Relaxed structures from a DFT study of a Ge vacancy near the interface of SiO2 on Si0.5Ge0.5(001) strained to Si

They can include metastable forms and reference structures, such as a clean host or a free molecule. Learned potentials proposed many of the starting structures, and made any amorphous part.

A periodic cell (Ge43H6O69Si89, charge -2), relaxed in r2SCAN:
207
Lattice="10.8886 0 0 0 10.8886 0 0.5626 0.159 30.5215" pbc="T T T"
O 2.848 8.135 0.139
O 8.363 2.64 0.257
Si 4.382 4.13 0.646
Si 1.682 7.058 0.614
Si 3.911 9.301 0.647
Si 1.299 1.221 0.722
Si 9.128 9.089 0.747
Si 7.262 1.525 0.788
Si 7.487 7.333 0.765
Si 9.431 3.754 0.857
Si 2.787 5.369 1.892
Si 8.289 5.471 2.002
Ge 0.12 8.206 1.977
Ge 5.602 8.204 1.956
Si 2.777 10.844 2.024
Ge 5.693 2.773 2.066
Si 8.261 10.795 2.131
Ge 0.079 2.599 2.199
Ge 4.191 6.736 3.334
Ge 4.193 1.353 3.376
Si 1.515 4.052 3.415
Ge 9.688 6.763 3.439
Si 6.999 4.132 3.49
Si 1.466 9.52 3.459
Si 6.862 9.524 3.502
Ge 9.599 1.23 3.589
Si 2.869 2.73 4.809
Si 2.854 8.141 4.771
Si 8.284 8.158 4.816
Si 8.293 2.731 4.878
Ge 0.145 5.368 4.867
Ge 5.537 5.397 4.864
Ge 5.511 10.866 4.892
Ge 0.127 10.776 4.965
Ge 1.541 6.782 6.241
Si 4.136 9.475 6.245
Ge 1.538 1.354 6.257
Ge 6.94 1.359 6.279
Si 4.173 4.035 6.269
Si 9.64 4.034 6.278
Ge 6.958 6.788 6.252
Si 9.591 9.442 6.302
Ge 5.563 2.727 7.705
Ge 11.025 2.715 7.689
Si 2.83 5.37 7.661
Si 8.281 5.367 7.654
Ge 11.015 8.132 7.686
Ge 5.552 8.17 7.661
Si 2.829 10.821 7.663
Si 8.269 10.823 7.671
Ge 4.175 1.299 9.079
Ge 9.618 1.316 9.082
Si 1.513 4.043 9.103
Si 6.966 4.059 9.106
Ge 9.634 6.712 9.076
Ge 4.159 6.755 9.062
Si 1.49 9.506 9.084
Si 6.934 9.498 9.081
Si 8.278 8.113 10.431
Si 2.859 2.7 10.485
Si 8.299 2.703 10.509
Ge 11.009 5.346 10.534
Ge 5.54 5.373 10.488
Si 2.829 8.161 10.466
Ge 5.555 10.814 10.508
Ge 11.008 10.838 10.516
Si 9.582 9.45 11.829
Ge 1.577 1.304 11.928
Ge 6.919 1.35 11.918
Si 4.189 4.017 11.909
Ge 1.532 6.761 11.907
Ge 6.928 6.776 11.88
Si 4.159 9.466 11.892
Si 9.641 4.001 11.962
Si 8.221 10.74 13.226
Si 8.183 5.315 13.281
Si 2.947 5.43 13.308
Ge 5.528 8.149 13.313
Ge 10.952 8.146 13.256
Ge 5.461 2.638 13.387
Ge 11.117 2.705 13.368
Si 2.947 10.836 13.354
Ge 9.674 1.142 14.537
Ge 9.401 6.838 14.599
Si 1.548 9.404 14.619
Si 1.576 4.193 14.739
Si 6.821 9.563 14.742
Si 6.903 3.985 14.764
Ge 4.446 6.587 14.817
Ge 3.893 1.548 14.931
Si 8.322 2.499 15.918
Ge 10.841 5.503 15.901
Si 11.072 10.729 15.948
Si 2.851 7.979 15.958
Si 8.121 8.155 16.095
Ge 5.496 10.97 16.216
Si 5.75 4.997 16.605
O 1.121 0.974 16.713
Si 2.636 4.28 16.89
O 4.24 4.366 16.886
Si 9.956 3.653 17.08
Si 1.641 6.419 17.25
Si 9.49 9.612 17.315
Si 3.983 9.464 17.361
Si 7.372 1.039 17.506
Si 0.774 2.204 17.714
O 6.425 3.966 17.768
Ge 6.875 6.9 17.79
O 2.146 3.082 17.931
O 8.465 10.76 17.905
H 3.023 10.305 18.141
H 9.487 4.095 18.405
O 10.121 8.828 18.621
O 1.196 6.992 18.742
Si 5.398 8.432 18.862
O 7.168 1.835 18.952
O 11.15 1.441 19.063
Si 6.729 3.383 19.21
Si 10.757 7.581 19.435
O 9.687 6.377 19.615
O 6.045 9.74 19.684
Si 8.106 5.997 19.769
O 7.83 4.38 19.904
O 4.771 7.488 20.082
O 5.472 3.348 20.246
Si 10.857 1.331 20.627
O 11.215 8.162 20.885
O 4.739 0.89 20.952
O 9.275 1.208 21.004
Si 5.648 10.45 21.081
O 0.666 10.85 21.188
Si 4.685 2.464 21.337
O 0.538 2.673 21.298
O 7.75 6.555 21.287
O 3.156 2.945 21.389
Si 4.553 7.766 21.655
Si 10.946 9.469 21.783
O 7 10.895 21.844
O 1.587 5.016 21.901
O 9.335 9.65 21.94
O 3.037 7.338 22.029
O 4.82 9.344 21.954
Si 8.574 0.187 22.051
Si 1.753 3.389 22.057
O 5.536 6.88 22.592
Si 7.036 6.287 22.703
O 5.356 2.672 22.81
Si 2.316 6.132 22.813
O 7.016 4.709 23.103
O 0.714 9.238 23.242
O 8.802 0.748 23.552
O 1.602 2.885 23.585
O 3.457 5.292 23.602
Si 6.225 3.521 23.868
O 1.315 6.757 23.915
O 7.76 7.072 23.929
H 2.06 3.328 24.304
Si 0.679 8.152 24.425
O 7.205 2.513 24.671
Si 8.084 1.177 24.918
O 10.07 7.835 24.887
O 5.292 4.197 25.02
Si 3.949 5.078 25.109
Si 8.623 7.284 25.27
O 7.152 10.831 25.452
O 1.479 8.746 25.682
O 2.755 4.219 25.809
O 4.166 6.502 25.829
O 9.273 1.508 25.968
O 8.75 5.859 26.055
O 7.974 8.409 26.249
O 5.441 8.826 26.218
Si 6.871 9.578 26.447
H 2.933 10.637 26.516
O 0.765 2.674 26.636
Si 4.575 7.633 26.914
Si 2.192 9.446 26.946
Si 10.15 2.235 27.105
Si 2.034 3.562 27.098
O 9.389 3.624 27.487
Si 8.989 5.201 27.515
O 3.247 8.333 27.529
O 3.126 2.625 27.831
O 5.289 4.176 27.903
O 5.442 6.854 28.049
O 1.08 9.902 28.037
O 6.889 10.184 27.952
O 1.609 4.766 28.076
O 10.19 6.04 28.237
O 10.336 1.143 28.299
O 5.384 1.469 28.256
O 7.613 5.335 28.346
Si 4.574 2.842 28.514
Si 6.031 5.452 28.613
Si 6.136 0.244 29.023
Si 11.017 10.748 29.044
Si 0.588 5.512 29.081
O 9.91 9.746 29.688
O 1.42 6.694 29.799
O 5.061 10.228 29.834
H 7.744 7.271 29.854
O 7.228 0.916 29.994
O 4.427 3.144 30.096
O 10.917 4.433 30.132
O 5.757 5.373 30.212
O 0.969 0.357 30.322
H 2.472 2.307 30.293

A periodic cell (Ge43H6O69Si89, charge -2), relaxed in r2SCAN:
207
Lattice="10.8886 0 0 0 10.8886 0 0.5626 0.159 30.5215" pbc="T T T"
O 2.852 8.132 0.141
O 8.37 2.638 0.261
Si 4.375 4.137 0.644
Si 1.684 7.058 0.614
Si 3.915 9.299 0.648
Si 1.299 1.221 0.718
Si 9.13 9.09 0.746
Si 7.263 1.526 0.787
Si 7.49 7.332 0.771
Si 9.435 3.756 0.857
Si 2.788 5.372 1.9
Si 8.294 5.469 2.008
Ge 0.122 8.206 1.978
Ge 5.607 8.204 1.961
Si 2.776 10.841 2.022
Ge 5.692 2.776 2.061
Si 8.264 10.795 2.131
Ge 0.089 2.603 2.199
Ge 4.198 6.734 3.34
Ge 4.197 1.35 3.375
Si 1.523 4.05 3.424
Ge 9.696 6.76 3.446
Si 7.003 4.128 3.493
Si 1.472 9.515 3.462
Si 6.87 9.522 3.507
Ge 9.608 1.228 3.586
Si 2.879 2.725 4.816
Si 2.861 8.139 4.777
Si 8.292 8.154 4.824
Si 8.304 2.726 4.88
Ge 0.155 5.365 4.876
Ge 5.544 5.395 4.87
Ge 5.518 10.864 4.895
Ge 0.133 10.772 4.968
Ge 1.555 6.778 6.25
Ge 1.547 1.346 6.263
Ge 6.953 1.354 6.282
Si 4.188 4.027 6.279
Si 9.652 4.026 6.285
Ge 6.966 6.784 6.262
Si 9.602 9.437 6.311
Si 4.146 9.472 6.251
Ge 0.151 2.707 7.701
Ge 5.586 2.722 7.716
Si 2.846 5.363 7.67
Si 8.292 5.358 7.661
Ge 11.026 8.124 7.695
Ge 5.562 8.169 7.673
Si 2.841 10.816 7.671
Si 8.279 10.818 7.681
Ge 4.192 1.295 9.084
Ge 9.628 1.309 9.096
Si 1.531 4.037 9.116
Si 6.993 4.048 9.126
Ge 4.182 6.74 9.074
Ge 9.643 6.7 9.083
Si 1.505 9.495 9.092
Si 6.946 9.496 9.097
Si 8.287 8.099 10.439
Si 2.897 2.706 10.495
Si 8.326 2.698 10.544
Ge 11.01 5.325 10.544
Ge 5.573 5.366 10.508
Si 2.84 8.138 10.47
Ge 5.566 10.816 10.527
Ge 11.023 10.83 10.522
Si 9.593 9.436 11.829
Ge 1.597 1.312 11.911
Ge 6.925 1.362 11.949
Si 4.222 4.023 11.939
Ge 1.536 6.734 11.908
Ge 6.957 6.765 11.913
Si 4.174 9.439 11.887
Si 9.672 3.989 12.02
Ge 10.959 8.118 13.25
Si 8.23 10.726 13.219
Si 8.22 5.325 13.344
Si 2.973 5.443 13.323
Ge 5.514 8.108 13.326
Si 2.946 10.82 13.314
Ge 0.306 2.702 13.414
Ge 5.501 2.671 13.453
Ge 9.726 1.102 14.505
Si 1.551 9.391 14.579
Ge 9.485 6.804 14.671
Si 6.832 9.53 14.716
Si 1.693 4.181 14.821
Ge 3.891 1.506 14.887
Si 6.985 3.991 14.868
Ge 4.487 6.519 14.86
Si 8.449 2.5 15.893
Si 2.911 8.034 15.898
Si 11.042 10.639 15.94
Ge 10.947 5.475 15.993
Ge 5.512 0.083 16.149
Si 8.111 8.125 16.105
O 1.119 0.851 16.698
O 4.524 3.906 16.879
Si 2.906 3.983 16.908
Si 5.982 4.705 16.948
Si 10.078 3.601 17.146
Si 1.66 6.628 17.279
Si 4.005 9.509 17.325
Si 7.339 1.103 17.397
Si 9.404 9.638 17.35
Si 0.864 2.077 17.72
O 2.63 5.386 17.726
Ge 6.862 6.888 17.804
O 2.317 2.801 17.894
O 8.405 10.834 17.877
H 3.055 10.358 18.105
H 9.588 3.976 18.487
O 1.138 7.303 18.673
O 9.947 8.945 18.743
O 7.029 1.985 18.761
Si 5.378 8.447 18.84
Si 6.609 3.558 18.989
O 11.21 1.337 19.069
Si 10.691 7.702 19.463
O 9.704 6.42 19.592
O 6.053 9.75 19.647
O 7.786 4.448 19.748
Si 8.114 6.055 19.745
O 5.412 3.462 20.122
O 4.742 7.527 20.067
Si 10.866 1.338 20.628
O 4.768 0.96 20.84
O 11.179 8.208 20.93
O 9.273 1.225 20.965
Si 5.643 10.504 21.02
Si 4.69 2.537 21.227
O 0.529 2.722 21.231
O 3.147 2.972 21.335
O 7.776 6.555 21.285
O 0.662 10.893 21.28
Si 4.543 7.83 21.637
Si 10.924 9.508 21.843
O 6.988 10.938 21.799
O 1.598 5.059 21.859
O 4.792 9.418 21.902
Si 8.557 0.23 22.028
Si 1.749 3.429 21.999
O 3.035 7.394 22.033
O 9.312 9.687 21.969
O 5.553 6.963 22.567
O 5.378 2.733 22.7
Si 7.036 6.331 22.696
Si 2.317 6.167 22.789
O 6.995 4.76 23.109
O 0.683 9.258 23.299
O 8.781 0.806 23.523
O 1.585 2.919 23.525
O 3.459 5.329 23.576
Si 6.2 3.543 23.822
O 1.309 6.765 23.9
O 7.766 7.106 23.926
H 2.03 3.362 24.253
Si 0.675 8.143 24.453
O 7.164 2.527 24.637
Si 8.059 1.207 24.895
O 10.079 7.804 24.93
O 5.248 4.175 24.985
Si 3.93 5.089 25.087
Si 8.612 7.291 25.282
O 7.144 10.847 25.43
O 1.488 8.715 25.711
O 2.72 4.245 25.779
O 4.171 6.502 25.826
O 9.246 1.539 25.95
O 8.705 5.864 26.069
O 7.975 8.433 26.248
O 5.441 8.831 26.203
Si 6.865 9.597 26.433
H 2.933 10.628 26.515
O 0.756 2.677 26.621
Si 4.586 7.635 26.907
Si 2.202 9.438 26.961
Si 10.14 2.239 27.091
Si 2.023 3.574 27.075
O 9.389 3.63 27.489
Si 8.982 5.204 27.523
O 3.266 8.333 27.542
O 3.128 2.646 27.8
O 5.296 4.185 27.896
O 6.878 10.205 27.936
O 5.465 6.86 28.035
O 1.601 4.768 28.067
O 1.093 9.902 28.052
O 10.189 6.047 28.231
O 10.328 1.132 28.271
O 5.371 1.478 28.263
O 7.62 5.327 28.378
Si 4.567 2.857 28.505
Si 6.035 5.457 28.616
Si 6.131 0.253 29.021
Si 11.01 10.75 29.04
Si 0.587 5.516 29.076
O 9.907 9.745 29.684
O 1.424 6.692 29.798
O 5.067 10.229 29.836
H 7.746 7.269 29.86
O 7.228 0.922 29.989
O 4.409 3.165 30.085
O 10.913 4.438 30.128
O 5.742 5.387 30.212
O 0.943 0.375 30.324
H 2.478 2.292 30.279

A periodic cell (Ge43H6O69Si89, charge +1, net moment 1 μB), relaxed in r2SCAN:
207
Lattice="10.8886 0 0 0 10.8886 0 0.5626 0.159 30.5215" pbc="T T T"
O 2.853 8.15 0.144
O 8.374 2.65 0.269
Si 4.388 4.146 0.613
Si 1.684 7.072 0.585
Si 3.928 9.313 0.614
Si 1.293 1.232 0.698
Si 9.125 9.091 0.73
Si 7.274 1.525 0.763
Si 9.438 3.77 0.849
Si 7.484 7.332 0.756
Si 2.795 5.385 1.877
Ge 5.606 8.214 1.948
Ge 5.699 2.783 2.041
Si 8.29 5.48 2.005
Ge 0.12 8.216 1.963
Si 2.788 10.861 1.998
Si 8.272 10.802 2.125
Ge 0.099 2.62 2.19
Ge 4.194 6.748 3.316
Ge 4.2 1.37 3.351
Si 1.527 4.071 3.401
Ge 9.696 6.775 3.428
Si 1.474 9.532 3.428
Si 6.997 4.134 3.473
Si 6.868 9.534 3.487
Ge 9.612 1.248 3.565
Si 2.878 2.744 4.801
Si 2.856 8.155 4.76
Si 8.29 8.169 4.81
Si 8.301 2.741 4.872
Ge 0.154 5.38 4.857
Ge 5.538 5.407 4.851
Ge 0.134 10.783 4.947
Ge 5.513 10.88 4.874
Ge 1.538 1.362 6.233
Ge 1.543 6.793 6.228
Ge 6.959 6.795 6.233
Si 4.141 9.492 6.224
Ge 6.943 1.366 6.26
Si 9.649 4.05 6.264
Si 4.18 4.051 6.262
Si 9.596 9.46 6.288
Si 8.288 5.385 7.645
Ge 5.554 8.183 7.645
Si 2.829 10.833 7.649
Ge 0.144 2.722 7.679
Ge 5.577 2.737 7.699
Si 2.832 5.387 7.663
Ge 11.015 8.14 7.679
Si 8.269 10.837 7.67
Ge 4.173 1.315 9.057
Ge 9.619 1.331 9.073
Si 1.511 4.055 9.091
Si 6.982 4.071 9.091
Ge 9.622 6.737 9.072
Ge 4.174 6.775 9.054
Si 1.487 9.521 9.062
Si 6.933 9.502 9.069
Si 2.872 2.716 10.475
Si 8.321 2.734 10.518
Ge 10.987 5.346 10.521
Ge 5.573 5.401 10.481
Si 8.267 8.134 10.45
Si 2.819 8.169 10.455
Ge 5.54 10.819 10.498
Ge 10.998 10.834 10.507
Si 9.572 9.471 11.844
Ge 6.939 1.334 11.878
Ge 1.535 1.351 11.885
Si 4.191 4.066 11.879
Ge 1.502 6.773 11.86
Ge 6.942 6.783 11.911
Si 4.174 9.452 11.886
Si 9.643 4.026 11.999
Ge 10.921 8.11 13.247
Ge 5.59 2.781 13.348
Si 2.921 5.462 13.272
Si 2.811 10.787 13.29
Si 8.232 10.784 13.263
Ge 11.127 2.723 13.405
Si 8.199 5.345 13.355
Ge 5.523 8.128 13.358
Ge 4.353 1.156 14.598
Ge 9.652 1.208 14.594
Si 1.46 9.395 14.608
Si 1.688 4.162 14.735
Ge 9.486 6.793 14.7
Si 6.866 9.529 14.732
Ge 4.333 6.618 14.839
Si 6.915 4.059 14.892
Si 8.412 2.613 16.048
Ge 10.978 5.442 16.011
Si 2.824 8.097 15.979
Si 11.024 10.72 15.972
Si 8.121 8.116 16.187
Ge 5.564 10.912 16.351
O 1.212 0.9 16.621
Si 5.489 4.915 16.637
Si 3.131 4.067 16.795
Si 10.175 3.601 17.25
Si 1.648 6.604 17.336
Si 3.932 9.514 17.432
Si 9.444 9.65 17.407
Si 7.391 1.141 17.551
Si 1.055 2.101 17.712
O 2.538 2.815 17.723
O 2.681 5.387 17.69
Ge 6.759 6.855 17.778
O 5.851 3.887 17.919
O 8.437 10.836 17.918
H 3.013 10.425 18.169
H 9.776 4.011 18.609
O 1.107 7.209 18.736
O 10.019 8.955 18.765
Si 5.346 8.426 18.903
O 7.056 1.875 18.97
O 0.562 1.346 19.066
Si 6.552 3.394 19.279
O 9.607 6.435 19.528
Si 10.663 7.667 19.517
O 7.773 4.393 19.681
Si 8.042 6.006 19.732
O 6.005 9.746 19.66
O 4.721 7.484 20.092
O 5.504 3.352 20.494
Si 10.978 1.274 20.615
O 9.37 1.133 20.873
O 4.744 0.867 21.016
O 11.133 8.14 20.984
Si 5.673 10.438 21.103
O 0.75 10.806 21.239
O 0.559 2.659 21.269
O 7.709 6.465 21.264
Si 4.671 2.412 21.512
O 3.145 2.891 21.508
Si 4.541 7.744 21.687
O 7.068 10.892 21.754
O 1.595 5.013 21.889
Si 10.984 9.47 21.897
Si 8.626 0.243 22.022
O 4.884 9.309 21.974
Si 1.724 3.389 22.102
O 3.021 7.344 22.055
O 9.389 9.706 22.084
O 5.518 6.814 22.57
Si 7.008 6.209 22.706
Si 2.317 6.113 22.831
O 5.321 2.569 22.99
O 6.984 4.629 23.084
O 0.799 9.214 23.32
O 8.771 0.954 23.462
O 1.477 2.928 23.625
O 3.465 5.267 23.599
O 7.733 7.007 23.91
Si 6.217 3.5 23.966
O 1.326 6.712 23.952
H 1.951 3.344 24.352
Si 0.681 8.095 24.477
O 7.206 2.544 24.812
O 10.04 7.79 24.811
Si 8.115 1.208 24.909
O 5.308 4.259 25.076
Si 3.94 5.103 25.123
Si 8.609 7.242 25.245
O 7.23 10.801 25.38
O 2.75 4.235 25.816
O 4.129 6.544 25.817
O 1.403 8.634 25.801
O 9.332 1.475 25.945
O 8.743 5.824 26.039
O 7.977 8.376 26.223
O 5.46 8.844 26.182
Si 6.903 9.575 26.398
H 2.864 10.613 26.419
O 0.782 2.674 26.648
Si 4.593 7.661 26.895
Si 2.186 9.432 26.961
Si 10.168 2.223 27.096
Si 2.051 3.559 27.104
O 9.387 3.6 27.485
Si 8.994 5.178 27.499
O 3.295 8.38 27.552
O 3.148 2.615 27.819
O 5.302 4.182 27.906
O 6.919 10.204 27.901
O 5.47 6.863 28.014
O 1.642 4.748 28.111
O 1.134 9.923 28.101
O 10.205 6.022 28.208
O 10.344 1.144 28.308
O 5.412 1.48 28.263
O 7.634 5.333 28.359
Si 4.589 2.845 28.503
Si 6.048 5.464 28.59
Si 6.171 0.241 28.987
Si 0.599 5.518 29.063
Si 11.017 10.753 29.054
O 9.905 9.735 29.68
O 1.419 6.714 29.785
O 5.106 10.218 29.815
H 7.743 7.258 29.85
O 7.26 0.895 29.984
O 4.42 3.151 30.093
H 2.451 2.285 30.23
O 10.924 4.47 30.151
O 5.756 5.397 30.199
O 0.903 0.359 30.386

A periodic cell (Ge43H6O69Si89), relaxed in r2SCAN:
207
Lattice="10.8886 0 0 0 10.8886 0 0.5626 0.159 30.5215" pbc="T T T"
O 2.855 8.16 0.144
O 8.371 2.663 0.265
Si 4.391 4.148 0.641
Si 1.687 7.083 0.602
Si 3.924 9.324 0.634
Si 1.304 1.25 0.718
Si 9.134 9.104 0.749
Si 7.274 1.541 0.78
Si 7.492 7.35 0.768
Si 9.437 3.78 0.855
Si 2.792 5.392 1.883
Si 8.297 5.493 2.008
Ge 0.129 8.227 1.975
Ge 5.609 8.229 1.951
Si 2.79 10.873 2.014
Ge 5.707 2.795 2.062
Si 8.271 10.816 2.128
Ge 0.09 2.629 2.197
Ge 4.196 6.761 3.321
Ge 4.201 1.384 3.371
Si 1.522 4.081 3.41
Ge 9.699 6.787 3.44
Si 1.477 9.546 3.447
Si 7.005 4.154 3.489
Si 6.868 9.548 3.495
Ge 9.607 1.256 3.578
Si 2.874 2.762 4.805
Si 2.862 8.168 4.76
Si 8.29 8.184 4.809
Si 8.305 2.755 4.872
Ge 0.156 5.391 4.866
Ge 5.539 5.425 4.852
Ge 5.516 10.891 4.883
Ge 0.132 10.8 4.951
Ge 1.539 1.377 6.241
Ge 1.552 6.809 6.233
Ge 6.96 6.813 6.239
Si 4.143 9.502 6.235
Ge 6.946 1.385 6.266
Si 4.172 4.078 6.263
Si 9.649 4.059 6.272
Si 9.595 9.473 6.292
Si 8.285 5.395 7.638
Si 2.828 10.848 7.645
Ge 0.146 2.735 7.681
Ge 5.564 2.76 7.678
Si 2.842 5.416 7.672
Ge 5.561 8.199 7.65
Ge 11.018 8.157 7.665
Si 8.27 10.851 7.665
Ge 4.174 1.338 9.047
Ge 9.62 1.34 9.077
Si 1.52 4.069 9.088
Si 6.962 4.085 9.078
Ge 9.632 6.746 9.057
Ge 4.181 6.806 9.084
Si 1.493 9.526 9.06
Si 6.934 9.525 9.075
Si 8.282 8.143 10.425
Si 2.878 2.734 10.469
Si 8.277 2.729 10.482
Ge 5.579 5.409 10.492
Ge 10.998 5.364 10.5
Si 2.833 8.22 10.473
Ge 11.006 10.835 10.496
Ge 5.54 10.856 10.48
Si 9.577 9.471 11.835
Ge 1.547 1.346 11.875
Ge 6.913 1.36 11.896
Si 9.594 4.045 11.916
Si 4.201 4.064 11.893
Ge 1.528 6.778 11.853
Ge 6.954 6.822 11.905
Si 4.153 9.557 11.907
Ge 10.954 8.119 13.227
Si 8.208 10.764 13.226
Ge 11.025 2.702 13.266
Si 8.226 5.365 13.327
Si 2.938 5.475 13.268
Ge 5.516 8.198 13.287
Ge 5.559 2.754 13.366
Si 2.872 10.909 13.37
Ge 9.639 1.176 14.538
Si 1.557 4.111 14.56
Si 1.489 9.414 14.581
Ge 9.531 6.805 14.703
Si 6.867 9.518 14.727
Si 6.949 4.062 14.827
Ge 4.454 6.622 14.781
Ge 4.178 1.436 14.883
Si 2.953 8.124 15.921
Si 10.966 10.658 15.912
Si 8.37 2.568 15.974
Ge 11.005 5.333 15.992
Si 3.043 3.187 16.141
Si 8.113 8.097 16.137
Ge 5.605 10.907 16.262
O 4.032 4.437 16.484
Si 5.616 5.006 16.579
O 1.08 0.829 16.674
Si 1.483 6.827 17.107
Si 10.059 3.57 17.236
Si 3.989 9.56 17.42
Si 9.405 9.618 17.355
Si 7.376 1.109 17.521
O 2.344 2.794 17.594
Si 0.882 2.059 17.71
O 6.007 3.946 17.829
Ge 6.792 6.886 17.788
O 8.451 10.827 17.917
H 3.029 10.453 18.126
H 9.637 4.024 18.57
O 1.11 7.182 18.637
O 10.027 8.912 18.701
O 7.083 1.89 18.935
Si 5.368 8.446 18.898
O 0.487 1.368 19.117
Si 6.578 3.414 19.222
O 9.641 6.403 19.54
Si 10.67 7.647 19.473
O 7.761 4.408 19.748
Si 8.055 6.018 19.745
O 6.045 9.735 19.695
O 4.709 7.499 20.077
O 5.456 3.355 20.379
Si 10.935 1.276 20.663
O 9.332 1.125 20.93
O 11.189 8.139 20.916
O 4.76 0.871 20.991
Si 5.67 10.433 21.118
O 0.529 2.647 21.339
O 7.75 6.512 21.279
O 0.727 10.805 21.256
Si 4.669 2.428 21.441
O 3.131 2.877 21.458
Si 4.532 7.747 21.672
O 7.045 10.867 21.829
O 1.598 4.99 21.921
Si 10.98 9.44 21.863
O 3.021 7.319 22.049
O 4.842 9.316 21.971
O 9.376 9.64 22.021
Si 8.615 0.184 22.052
Si 1.737 3.365 22.119
O 5.528 6.83 22.55
Si 7.023 6.24 22.703
Si 2.33 6.097 22.849
O 5.331 2.618 22.911
O 7.002 4.658 23.069
O 0.779 9.174 23.29
O 8.824 0.831 23.514
O 1.559 2.888 23.647
O 3.489 5.262 23.609
Si 6.233 3.505 23.918
O 7.724 7.031 23.928
O 1.342 6.7 23.97
H 2.027 3.321 24.368
Si 0.682 8.085 24.476
O 7.231 2.521 24.719
O 10.046 7.774 24.824
Si 8.125 1.188 24.918
O 5.33 4.228 25.058
Si 3.97 5.085 25.132
Si 8.605 7.25 25.263
O 7.21 10.816 25.419
O 2.776 4.224 25.826
O 4.17 6.526 25.822
O 1.412 8.665 25.775
O 9.323 1.498 25.959
O 8.729 5.832 26.054
O 7.988 8.395 26.237
O 5.463 8.84 26.204
Si 6.9 9.58 26.431
H 2.891 10.609 26.442
O 0.785 2.689 26.655
Si 4.598 7.651 26.909
Si 2.189 9.432 26.963
Si 10.172 2.236 27.111
Si 2.055 3.571 27.119
O 9.391 3.613 27.494
Si 8.994 5.189 27.518
O 3.28 8.354 27.54
O 3.144 2.628 27.847
O 5.3 4.189 27.914
O 6.917 10.202 27.932
O 5.471 6.865 28.036
O 1.64 4.776 28.101
O 1.126 9.922 28.087
O 10.206 6.038 28.212
O 10.352 1.148 28.308
O 5.41 1.483 28.256
O 7.633 5.336 28.372
Si 4.593 2.85 28.521
Si 6.048 5.465 28.615
Si 6.163 0.253 29.009
Si 0.6 5.532 29.074
Si 11.03 10.76 29.062
O 9.92 9.751 29.693
O 1.418 6.725 29.796
O 5.09 10.236 29.825
H 7.752 7.279 29.859
O 7.249 0.92 29.994
O 4.446 3.147 30.107
O 10.922 4.469 30.141
O 5.758 5.398 30.216
H 2.462 2.325 30.27
O 0.944 0.375 30.366
